Computed values

compound, symmetry, case, functional, remark, result
"H-transfer step from adsorbed AlHF to the Rh(111) surface, AlHF* → AlF* + H*", -, -, RPBE//rev-vdW-DF2, this method puts whole depositions too far uphill; a bond is so stretched that an adsorbate may be little more than its pieces, reaction energy at infinite separation of the adsorbed species -0.06 eV
perovskite-phase BaZrO3, -, "single-domain P-1 phase at 0 K, (111) thin film with -2% in-plane biaxial strain, axes apc ≤ bpc ≤ cpc, strain held fixed", DFT (PBEsol), not checked against measurements, average static dielectric constant 44.9; static relative permittivity along the film normal 48.1; static dielectric tensor component εaa 45.8; static permittivity εb 45.2; static dielectric tensor component εcc 43.8
"aqueous Si(OSiH3)2(OH)–F + H2O reaction (Si–F cleavage assisted by HF, cluster model of fluorinated SiO2)", -, "extra explicit waters: 3, etchant: 1 M, mechanism: associative", LC-ωPBE-D3(BJ)/SMD//B3LYP-D4, this method missed its lab check, "Gibbs free energy of association of the separated reactants into the reactant complex at 25 °C 27.6 kJ mol⁻¹; Gibbs free energy of the first transition state (Si-O bond formation) relative to the separated reactants at 25 °C 56.5 kJ mol⁻¹; ΔG(INT1, adduct) at 25 °C relative to separated reactants 41.5 kJ mol⁻¹; relative Gibbs energy of the adduct INT2 (25 °C, separated reactants as zero) 61.0 kJ mol⁻¹; Gibbs free energy change from the isolated reactants to the third transition state (coupled Si-F cleavage and H transfer) at 25 °C 78.1 kJ mol⁻¹; relative free energy of the product complex (PC) at 25 °C, with the sum of the isolated reactants set to zero 33.5 kJ mol⁻¹"
clean W(110), -, "reaction WCl5 → WCl4* + Cl* at a full inhibitor layer of acetylacetone (enol) (bound by Hacac → C5H7O2* + ½ H2; 2.7 per nm²), 1.48 nm² of surface per supercell", r2SCAN+rVV10, not checked against measurements, "final-state energy with products adsorbed, relative to reactants at infinite separation -0.74 eV"
amorphous oxide with a metal composition of In:Ga:Zn = 4:1:1, -, "In atom (bonded to 5 O; 3.82 Å from the defect) at an O vacancy (charge 0; the missing O was bonded to 4 In; nearest metals In at 1.7 Å, In at 1.9 Å, In at 2.4 Å, In at 2.7 Å and In at 3.5 Å)", HSE06 on r2SCAN geometries, "such values missed their lab check, which had only other elements; a learned potential made the glass", ¹¹⁵In quadrupolar coupling constant C_Q -126 MHz
the aqueous cleavage of the Sn-O bond of Sn(CH3)(OH)2-OSn(OH)2CH3 (a cluster model of a tin-oxo resist) by H2O2 (keeping its O-O bond), -, "3 further explicit waters, etchant at 1 mol/L, a path on which the metal first binds the new group", LC-ωPBE-D3(BJ)/SMD//B3LYP-D4, "this method missed its lab check; the metal has fewer neighbors than in many solids, so may react far more easily than its film; the metal may hold too few waters; ωB97M-V's barriers on metals are below measured ones; forms with a further bridge, which can be much lower, were left out", "free energy of activation ΔG_act (25 °C, max. rise from reactants or any prior minimum) 22.6 kJ mol⁻¹; log10 of the reaction rate per bond in 1/s from the Eyring equation at 25 °C with 1 M etchant 8.8"
Mo(NtBu)2(NMe2)2 adsorbed on amorphous SiO2 with 4.1 OH per nm², -, 0.34 intact molecules per nm², r2SCAN+rVV10, "one small patch, and a learned potential made the glass; the surface is metastable, as it has a lower form; at best metastable, as a reacted form is lower in r2SCAN+rVV10", net atoms-in-molecules (Bader) charge on the adsorbate 0.14 e; E_vac(after adsorption) − E_vac(before adsorption) -0.42 eV
isolated Sr⁰–I⁰ atom pair, -, "ΔE = E_pair − ΣE_atom, lowest electronic state identified", scalar-relativistic Hartree-Fock, not checked against measurements, interatomic potential at 1.4 Å 66.99 eV; interatomic potential at 1.5 Å 48.99 eV; interatomic potential at 1.6 Å 35.65 eV; interatomic potential at 1.8 Å 18.20 eV; interatomic potential at 2 Å 8.255 eV; interatomic potential at 2.2 Å 2.684 eV
dissociative ionization of gas-phase WSCl2 by electron impact to give WCl2⁺ + S + 2e⁻, -, -, CCSD(T)//ωB97X-D3(BJ), not checked against measurements; a ground state's spin is unsure, thermochemical threshold Eth(0 K) 13.54 eV
hafnium tetrachloride, "P2/c, monoclinic", -, r2SCAN+rVV10//rev-vdW-DF2, not checked against measurements; has imaginary modes, "ΔHf(298 K) from Hf(s) and Cl2(g, 1 bar), harmonic approximation -2.151 eV per atom"
SiClF2* → SiF2* + Cl* on the Si-terminated (10-11) surface of hexagonal MoSi2, -, -, harmonic transition-state theory on r2SCAN+rVV10//rev-vdW-DF2, the same calculation in rev-vdW-DF2 missed its lab check on barriers; the saddle has no imaginary mode on a rigid slab, "decadic logarithm of the forward rate coefficient in s⁻¹ at 200 °C 11.1; decadic logarithm of the forward rate coefficient in s⁻¹ at 300 °C 11.3; decadic logarithm of the forward rate coefficient in s⁻¹ at 400 °C 11.5; log10 of the reverse rate constant in s⁻¹ at 300 °C, per site at unit coverages 5.9"
gaseous Ta(NH2)4, -, name: tetraamidotantalum, ωB97X-D3(BJ), -, center–ligand internuclear distance R(Ta–N) 2.000 Å; smallest N–Ta–N bond angle 106 deg; largest N–Ta–N bond angle 114 deg
reaction SiI3CH2CHCH2* → CH2CHCH2* + SiI3* on Si-terminated PtSi(011) (axes b < a < c), -, -, harmonic transition-state theory on rev-vdW-DF2, "this method missed its lab check on barriers; a pose with a barely broken bond is lower; a much lower path may exist; only an estimate, as no saddle converged", "log10 of the reverse rate constant in s⁻¹ at 300 °C, per site at unit coverages -3.3"
gas-phase dissociative electron attachment e⁻ + SnMe3(CH2Ph) → SnMe2(CH2Ph)⁻ + CH3, -, -, PBE0-D3(BJ)//ωB97X-D3(BJ), not checked against measurements, thermochemical threshold Eth(0 K) 1.07 eV
NiAl, Pm-3m, "(4 4 -1) surface, unreconstructed, vicinal to (110), second lowest-energy edge termination in PBEsol at midway chemical potentials, whose least coordinated atom is Ni with 7 neighbours, with 0.5 fewer Al atoms per period than the crystal and its terraces would have", DFT (PBEsol), not checked against measurements, surface formation energy (chemical potentials midway between the pure elements' limits) 2.09 J/m^2
Ag3Pt, "Pm-3m, cubic", "(001) single crystal, transport along [100], fully diffuse surface scattering (p = 0)", r2SCAN + a Boltzmann size-effect model, not checked against measurements; its bulk resistivity comes from a calculation that missed its lab check, resistivity of a 5 nm wide square wire at 295 K 25.2 μΩ cm; resistivity of a 10 nm wide square wire at 295 K 13.8 μΩ cm; resistivity of a 20 nm wide square wire at 295 K 8.02 μΩ cm
alpha-Si3N4, P31c, "Rh on Si's site, on the 6c site with 4 N neighbours at a mean 1.74 Å", HSE06 hybrid DFT, -, emission linewidth at 300 K for electron capture by the 0 charge state 0.69 eV
HBr adsorbed on fluorinated β-Ga2O3(010) with 2.9 terminal and 8.7 bridging F per nm², -, "coverage 0.73 per nm², reacted: split into Br (on Ga) and H (on F), 1 Br-H bond opened", ωB97M-V//r2SCAN+rVV10, "not checked against measurements; the surface is metastable, as it has a lower form; other products may be lower", "adsorption energy with surface reaction, referenced to the gas-phase molecule (exothermic negative) -1.02 eV"
reaction cyclo[CH2CH2CH2CHCHCH]* → chd* + H* on Mo/N-terminated β-Mo2N(001), -, "chd: 1,3-cyclohexadiene", harmonic transition-state theory on optB88-vdW//rev-vdW-DF2, the same calculation in rev-vdW-DF2 missed its lab check on barriers, "decadic logarithm of the forward rate coefficient in s⁻¹ at 200 °C 10.1; decadic logarithm of the forward rate coefficient in s⁻¹ at 300 °C 10.7; decadic logarithm of the forward rate coefficient in s⁻¹ at 400 °C 11.1; log10 of the reverse rate constant in s⁻¹ at 300 °C, per site at unit coverages 6.5"
amorphous HfO2 with 6.7 OH per nm², -, "reaction O-H* + Hf(MeCp)2Me(OMe) → O-Hf(MeCp)2Me* + MeOH (Hf(MeCp)2Me(OMe) = methoxo(methyl)bis(methylcyclopentadienyl)hafnium) at a full inhibitor layer of butylphosphonic acid (bound by BuPO3H2 + OH* → PC4H10O3* + H2O; 3.3 per nm²), 1.19 nm² cell, gas at 10 Pa", transition-state theory on rev-vdW-DF2//r2SCAN+rVV10, not checked against measurements; a spectator ligand has slipped on or left its metal; no saddle was found; one patch of a glass that a learned potential made; the products lie above the transition state; with estimated vibrations, "log10(r_net / s⁻¹) per site at 150 °C, competing reactions neglected -33.8; log10(r_net / s⁻¹) per site at 250 °C, competing reactions neglected -27.7; log10(r_net / s⁻¹) per site at 350 °C, competing reactions neglected -23.5"
"(Ca, Ti)-codoped AlN in the rocksalt structure (4.17% and 4.17% of cation sites, respectively)", -, "σ = 0, single SQS configuration, Al44Ca2Ti2N48", r2SCAN+rVV10, not checked against measurements, a-axis lattice constant 4.085 Å
CH3NCH2* → CH3N* + CH2* on Ni/Si-terminated NiSi(111), -, -, rev-vdW-DF2, this method missed its lab check, activation energy from the adsorbed reactant 1.20 eV; transition-state energy relative to the gas-phase reactant -1.23 eV
α-alumina, -, arsenic substituting for aluminum (As_Al), DD-RSH-CAM, the host's gap may be too wide, transition level (2+/0) above Ev 5.21 eV; transition level (2+/0) below Ec 4.77 eV; acceptor level (0/1-) above Ev 7.17 eV; acceptor level (0/1-) below Ec 2.81 eV; double acceptor level (1-/2-) above Ev 7.63 eV; double acceptor level (1-/2-) below Ec 2.35 eV
(21-33) twin boundary of TaN with the WC structure, -, -, r2SCAN meta-GGA, not checked against measurements; a lower structure may exist, GBE 3.17 J/m^2; excess volume per unit interface area 0.73 Å
zinc oxide, "P6_3mc, hexagonal", "Ca substituting for Zn at the I1 intrinsic stacking fault on (0001), in the q = 0 charge state", HSE06 on r2SCAN geometries, not checked against measurements, segregation energy at the site closest to the fault plane (negative = bound) -0.021 eV
N at the Σ3 (111)[1-10] symmetric tilt grain boundary (coherent twin) in fcc Cu, -, "interstitial, 3.01 solute atoms per nm²", PBEsol + Landauer transport, the same calculation in r2SCAN missed its lab check on pure metals' clean boundaries; may not be converged, segregation-induced change in GB specific resistance 0.495 fΩ m²; RA 0.522 fΩ m²; average reflection probability R 36.8 %; ballistic Landauer conductance per unit area 0.7047 ×10¹⁵ S/m²
gas-phase reaction Zr(NMe2)3(OMe) → ZrH(NMe2)3 + HCHO, -, -, ωB97M(2)//PBE0-D3(BJ), not checked against measurements; the saddle lies below the separated products, "ΔH‡ (298 K), one step 237.5 kJ mol⁻¹"
isolated H⁰–Bi⁰ atom pair, -, "ΔE = E_pair − ΣE_atom, lowest electronic state identified", scalar-relativistic Hartree-Fock, not checked against measurements, interatomic potential at 0.3 Å 569.6 eV; interatomic potential at 0.35 Å 396.5 eV; interatomic potential at 0.4 Å 282.9 eV; interatomic potential at 0.45 Å 205.9 eV
S substituting for Ti at the coincidence interface of C54 TiSi2(001) with Ti-terminated TiN(111), -, "1 solute per 1.38 nm², 7:19 surface-cell coincidence, twist 4.2°, TiN strain -3.1% and -3.6%, axes set so that a < b < c", RPBE, "not checked against measurements; an idealized interface, with no sites tried inside the TiN; the host has moments that may be an artifact; the interface was relaxed in a higher electronic state", "ΔE_seg for the lowest-energy segregation site, bulk TiSi2 substitutional reference (negative = attractive) -3.07 eV"
"AlN(10-10), with one NH2 on each top Al and one H on each top N", -, "reaction N-AlMe2* + NH3 → N-AlMe(NH2)* + CH4 (co-reactant's ligand exchange; following N-H* + AlMe3 → N-AlMe2* + CH4; the grafted Al is bonded to one N and one NH2 of the surface), 0.93 nm² cell", RPBE//r2SCAN+rVV10, r2SCAN+rVV10 missed its lab check on barriers; a higher saddle may lie on the way, energy barrier measured from the adsorbed state 1.15 eV; TS energy vs. separated reactants 1.17 eV; ΔE‡_rev (adsorbed products) 1.99 eV
amorphous SiO2 between TiN(001) electrodes with 1.7 more O per nm², -, model's 39 N atoms bonded to six Ti in the electrode in a stack, PBEsol on r2SCAN geometries, atoms' shifts narrowly missed their lab check; one small model of the interface, "average N 1s core-level shift in the initial-state approximation, relative to the mean binding energy inside the electrode 0.03 eV; N 1s ΔBE (initial state, min) vs. the electrode-interior average -0.12 eV; highest N 1s binding energy shift in the initial-state approximation, relative to the average binding energy in the electrode interior 0.18 eV"
gaseous SiHCl, -, name: chlorosilylene, ωB97X-D3(BJ), -, Hirshfeld charge on Si 0.24 e; Hirshfeld charge on H -0.10 e; Hirshfeld charge on Cl -0.14 e